The reaction O-ZrCl(OH)2* + H2O → O-Zr(OH)3* + HCl (co-reactant's ligand exchange; following O-H* + ZrCl4 → O-ZrCl3* + HCl and then O-ZrCl3* + H2O → O-ZrCl2(OH)* + HCl and then O-ZrCl2(OH)* + H2O → O-ZrCl(OH)2* + HCl; the grafted Zr is bonded to one O and one OH of the surface) on α-cristobalite SiO2(101) with 4.9 single silanols per nm² (1.63 nm² cell) was studied in transition-state theory on RPBE//r²SCAN+rVV10 (remark: r2SCAN+rVV10 missed its lab check on barriers; the products lie above the transition state; the saddle may be that of another motion), where its log10 of the rate of crossing the barrier in s⁻¹ (from the gas at 1 Torr, per free site, 100 °C) equals 0.0, its log10 of the rate of crossing the barrier in s⁻¹ (from the gas at 1 Torr, per free site, 200 °C) equals 0.6, its log10 of the rate of crossing the barrier in s⁻¹ (from the gas at 1 Torr, per free site, 300 °C) equals 1.0, its log10 of the rate of crossing the barrier in s⁻¹ (from the gas at 1 Torr, per free site, 400 °C) equals 1.3, its log10 of the rate constant of crossing the barrier in s⁻¹ (from the adsorbed state, 100 °C) equals 6.7 and its log10 of the rate constant of crossing the barrier in s⁻¹ (from the adsorbed state, 200 °C) equals 7.9.

Within ωB97M-V//ωB97X-D3(BJ), gaseous Al(OH)(Me-amd) (name: (N,N'-dimethylacetamidinato)(hydroxo)aluminium) (remark: not checked against measurements) is found to have an adiabatic ionization energy of 5.00 eV.

A surface O atom (bonded to 2 Hf, and to Co of the adsorbate; 0.1 Å above the adsorbate-free surface's top heavy atom) beside reacted dicobalt hexacarbonyl tert-butylacetylene (rearranged) on clean (-111) face of HfO2 in the monoclinic phase (adsorption density 0.76 nm⁻²) was studied in PBEsol ΔSCF on r²SCAN+rVV10 geometries (remark: its lab check passed, but had no case like this; other products may be lower; less sure, as electrons probably drifted into a level that the hole pulls down), where its core-level O 1s binding energy (from the vacuum level of the adsorbate-free surface, calibrated to one measured line) equals 535.10 eV and its core-level O 1s binding-energy shift (relative to the substrate's own line) equals -0.55 eV.

A complex of Ti replacing Si and Si on the C site (Ti_Si–Si_C) in 4H-SiC (energetically preferred configuration in each charge state) was studied in HSE06 (remark: not checked against measurements), where its change in formation energy at a hydrostatic volume change of -1.5% (charge +1, Fermi level at the valence band top) equals 390 meV, its change in formation energy at a hydrostatic volume change of +1.5% (charge +1, Fermi level at the valence band top) equals -381 meV, its change in formation energy at -2% biaxial strain in the (001) plane (charge +1, Fermi level at the valence band top) equals 1473 meV, its change in formation energy at +2% biaxial strain in the (001) plane (charge +1, Fermi level at the valence band top) equals -1225 meV, its change in formation energy at -1% strain under uniaxial stress along [100] in the most favourable orientation (charge +1, Fermi level at the valence band top) equals 333 meV and its change in formation energy at +1% strain under uniaxial stress along [100] in the most favourable orientation (charge +1, Fermi level at the valence band top) equals -234 meV.

Within HSE06 on r²SCAN geometries, MgZnO2 (Pmc21) with 12.5% of the Mg sites occupied by Ga (2.6×10²¹ cm⁻³) (ordered alloy, neutral dopants in a periodic supercell, undoped r2SCAN lattice parameters, without SOC) (remark: not checked against measurements) is found to have a band velocity relative to the undoped band's (corrected for the array's band folding, at the Fermi surface) of 1.04, a spectral weight kept by the unfolded band (at the Fermi surface) of 93 %, a share of the band on Ga (at the Fermi surface) of 7.0 % and a share of the band on the replaced atom before doping (at the Fermi surface) of 1.1 %.

Within PBE0-D3(BJ)//ωB97X-D3(BJ), the reactant complex of the gas-phase protolysis Sc(MeCp)3 + HCOOH → Sc(HCOO)(MeCp)2 + MeCpH (singlet; MeCpH: 1-methylcyclopentadiene) (remark: not checked against measurements) is found to have an enthalpy at 298 K relative to the separated reactants of -63.3 kJ/mol.

Interstitial Ge in TiSi (space group Pnma) was studied in PBEsol on r²SCAN geometries (remark: not checked against measurements; it pushes an atom of Si off its site), where its solution energy (against bulk Ge) equals 4.02 eV.

Within HSE06 ΔSCF, a Zr atom (bonded to 5 O at 1.93 to 2.17 Å; 2.0 Å from the defect's centre; 1.4 Å into the amorphous ZrO2 from the interface) at an O vacancy (charge +2; 0.3 Å into the amorphous ZrO2 from the interface) in a stack of all-amorphous ZrO2-on-SiO2 stack (remark: atoms' shifts narrowly missed their lab check; one small model of the interface; includes a wider rearrangement of the stack; atoms move off their sites) is found to have a core-level Zr 3d binding-energy shift (relative to the mean line inside the amorphous ZrO2 without the defect) of 0.85 eV.

Within r²SCAN+rVV10, the band of the antisymmetric Ru-C stretch of C bonded to O and Ru (mixed with the skeletal bend at C bonded to three C and Ru; the higher in wavenumber of 2 such; one mode per cell) at the reacting site after the step Ru(dmbd)(CO)3 → Ru(dmbd)(CO)2* + CO (dmbd = 2,3-dimethylbutadiene) on hydroxylated α-Al2O3(0001), with 15.3 bridging OH per nm² (1.4 nm² cell) (remark: not checked against measurements; the product may have lower forms) is found to have an infrared intensity (per cell, field normal to the surface) of 0.1 km/mol.

An ordered monolayer of the thiol C7H8S (R-SH → RS* + H*, R = benzyl, H* on a surface anion) on wurtzite ZnO, clean (10-10) surface was studied in r²SCAN+rVV10 on rev-vdW-DF2 geometries (remark: this kind of calculation missed its lab check), where its packing density with the lowest energy per molecule (out of 2.39, 2.98 and 3.98) equals 2.39 molecules/nm².

a T-phase (P4mm) PbTiO3 (001) layer between two grounded Pt (001) contacts (film of 17 cation planes ending in TiO2, fcc Pt taking the film's in-plane lattice, abrupt single-domain model, one complete Al layer replacing the outermost cations at the top interface, top interface at the head of P) was studied in r²SCAN+rVV10 (remark: the same calculation in HSE06 missed its lab check; carriers spilled into the film in r2SCAN+rVV10, so barriers and fields reflect a pinned band edge, not the interface), where its electron barrier (interface that the polarization points away from) equals 0.78 eV, its electron barrier (interface that the polarization points toward) equals -0.13 eV, its hole barrier (interface that the polarization points away from) equals 1.24 eV and its hole barrier (interface that the polarization points toward) equals 2.14 eV.

Within HSE06, O-site N near the a-Al2O3/a-InGaZn4O7 interface (site in the amorphous InGaZn4O7 film, 1.0 Å off interface 1, bonds to 1 aluminum, 2 gallium and 1 zinc) (remark: one site in one model; includes a wider rearrangement of the stack; this method missed its lab check) is found to have an effective correlation energy U (charge +2) of 0.60 eV, an effective correlation energy U (charge +1) of -0.31 eV and an effective correlation energy U (charge 0) of 0.02 eV.

Within PBEsol, a 3-atom Mo cluster on the bare, p(2×2)-reconstructed Si(100) surface with buckled dimers (lowest-energy geometry found, no chemical reaction with the support) (remark: the same calculation in r2SCAN+rVV10 missed its lab check; may include a change of the surface itself; an atom lies within the surface; the intact adatom is only metastable; rests on an intact structure that is metastable against reacting with the surface) is found to have a binding energy per atom against isolated adatoms (positive if bound) of 0.13 eV and an energy to detach one atom as an isolated adatom of 0.58 eV.

the reaction AlH2(dmap)* → AlH(dmap)* + H* on Al-terminated Ni2Al3(10-11) (dmap: 1-dimethylamino-2-propoxide) was studied in rev-vdW-DF2 (remark: this method missed its lab check), where its activation barrier from the adsorbed reactant equals 0.53 eV and its energy of the transition state relative to the gas-phase reactant equals -2.02 eV.

Within HISS, an As-site vacancy near the interface of Al2O3 atop As-terminated GaAs(001) (6.5 Å into the GaAs from interface 1, the upper As-terminated (001) face of GaAs against Al2O3, at a site bonded to 4 Ga) (remark: one site in one model; the same calculation in HSE06 missed its lab check) is found to have a transition level above valence band of GaAs (+3/+1) of 0.06 eV.

Si-Si bond cleavage in Si(SiH3)(OH)2-SiH3 (a cluster model of silicon) by F⁻ in aqueous solution (with 1 more explicit water and 1 M etchant, adduct-forming associative path) was studied in ωB97M-V/SMD//B3LYP-D4 (remark: this method missed its lab check; with so few waters the separated reactants lie too high, so the etchant seems too reactive), where its electronic energy of the product complex relative to the separated reactants equals -153.6 kJ/mol.